DFT results

[GAM] Al₂Ga₂P₃As (Fmm2, no. 42): highest zone-centre vibration of the computed cell = 418.1 cm⁻¹
[DFT-PBEsol] Ba₂SrTe₃ (P3̄m1, no. 164): highest zone-centre vibration of the computed cell = 141.4 cm⁻¹
[MACE-MPA-0 (machine-learned potential)] CsTlPdS2 (Cm): highest zone-centre vibration of the computed cell = 309.5 cm⁻¹
[PET-OMat-S (machine-learned potential)] Sc₃WZn₂ (P4/mmm, no. 123): highest zone-centre vibration of the computed cell = 228.8 cm⁻¹
[DFT-PBEsol] Sn₄Si₃Ge₃ (Cm, no. 8): highest zone-centre vibration of the computed cell = 379.3 cm⁻¹, energy of mixing from Sn2Si3 and Sn2Ge3 in the C2/m structure = 8.073 meV/atom
[PET-MAD-S 1.6 (machine-learned potential)] CsAgZnSe2 (I-4m2): highest zone-centre vibration of the computed cell = 176.2 cm⁻¹
[DFT (r2SCAN)] Cd₂HgZnSe₃S (Pmm2, no. 25): highest zone-centre vibration of the computed cell = 265.0 cm⁻¹, energy of mixing from Cd2HgZnSe4 and Cd2HgZnS4 in the Pmm2 structure = 2.984 meV/atom
[PET-OMat-S (machine-learned potential)] Si₅Ge₃ (P1, no. 1): highest zone-centre vibration of the computed cell = 423.9 cm⁻¹, energy of mixing from Si and Ge in the Ia-3 structure = 27.43 meV/atom
[DFT (r2SCAN)] Na₃VS₂Se₂ (Cmm2, no. 35): highest zone-centre vibration of the computed cell = 486.2 cm⁻¹
[PET-MAD-S 1.6 (machine-learned potential)] ZrNbAl (I4/mmm, no. 139): highest zone-centre vibration of the computed cell = 313.0 cm⁻¹
[PET-OMat-S (machine-learned potential)] CrRh₄CuGa₂ (P4/mmm, no. 123), at 7.5 GPa: highest zone-centre vibration of the computed cell = 268.9 cm⁻¹
[DFT-PBEsol] BeO (F-43m): highest zone-centre vibration of the computed cell = 914.9 cm⁻¹
[hybrid DFT (HSE06)] Mg₂NiO₃ (Immm, no. 71), -0.5% uniaxial strain along [100]: highest zone-centre vibration of the computed cell = 582.2 cm⁻¹, largest spin moment on one atom = 1.717 μB, energy relative to the unstrained cell = 0.226 meV/atom, uniaxial stress, positive in tension = -1.593 GPa
[DFT (r2SCAN)] BeZnSe2 (R3m): highest zone-centre vibration of the computed cell = 510.6 cm⁻¹
[bond-order (force field)] Cd3Te2Se (Cm): highest zone-centre vibration of the computed cell = 211.8 cm⁻¹, energy of mixing from CdSe and CdTe in the R3m structure = 10.57 meV/atom
[DFT-PBEsol] Cd₂Zn₄Se₄STe (P1, no. 1): highest zone-centre vibration of the computed cell = 304.0 cm⁻¹
[PET-OMat-S (machine-learned potential)] CdSe (Fm3̄m, no. 225): highest zone-centre vibration of the computed cell = 146.5 cm⁻¹
[PET-OMAD-S+D3(BJ) (machine-learned potential)] AlSb (Pa3̄, no. 205): highest zone-centre vibration of the computed cell = 310.8 cm⁻¹
[DFT-PBEsol] Be₂Zn₃CdS₄Te₂ (P1, no. 1): highest zone-centre vibration of the computed cell = 548.5 cm⁻¹
[HSEsol] Rb2NaInCl4 (P2/m): highest zone-centre vibration of the computed cell = 167.3 cm⁻¹
[DFT (r2SCAN)] Sr₂CaS₃ (P3̄m1, no. 164): highest zone-centre vibration of the computed cell = 293.1 cm⁻¹
[PBEsol+U+D3(BJ)-ATM] BeMg₃Te₄ (P4̄3m, no. 215): highest zone-centre vibration of the computed cell = 427.9 cm⁻¹
[r2SCAN+D3(BJ)] MgCdAt₄ (I4₁/a, no. 88): highest zone-centre vibration of the computed cell = 272.0 cm⁻¹, energy of mixing from MgAt2 and CdAt2 in the P42/nmc structure = 0.413 meV/atom
[r2SCAN+D3(BJ)] MoW₃S₄Se₄ (P1, no. 1): highest zone-centre vibration of the computed cell = 427.2 cm⁻¹, energy of mixing from MoSSe and WSSe in the Cm structure = -1.771 meV/atom
[MACE-MPA-0+D3(BJ) (machine-learned potential)] BiSbTe₂Br₂ (Pm, no. 6): highest zone-centre vibration of the computed cell = 172.4 cm⁻¹, energy of mixing from SbTeBr and BiTeBr in the P21/m structure = 0.814 meV/atom
[r2SCAN+D3(BJ)] BeS (R-3m): highest zone-centre vibration of the computed cell = 690.2 cm⁻¹
[DFT-PBEsol] MoGe₂ (P6₂22, no. 180): highest zone-centre vibration of the computed cell = 252.1 cm⁻¹
[MACE-MPA-0 (machine-learned potential)] Zn₄N (Pm3̄m, no. 221): highest zone-centre vibration of the computed cell = 357.9 cm⁻¹
[DFT (r2SCAN)] Hf₄N₄SO (Cmmm, no. 65): highest zone-centre vibration of the computed cell = 802.1 cm⁻¹
[DFT-PBEsol] NaLi₂AgHfS₄ (P4̄2m, no. 111): highest zone-centre vibration of the computed cell = 431.1 cm⁻¹, energy of mixing from NaAg3HfS4 and NaLi3HfS4 in the P-43m structure = -6.084 meV/atom
[PET-OMat-S (machine-learned potential)] CaRuP (P4/nmm, no. 129): highest zone-centre vibration of the computed cell = 369.3 cm⁻¹
[SevenNet-0+D3(BJ) (machine-learned potential)] Sb₂Ti₄O₁₁ (C2/m, no. 12): highest zone-centre vibration of the computed cell = 844.8 cm⁻¹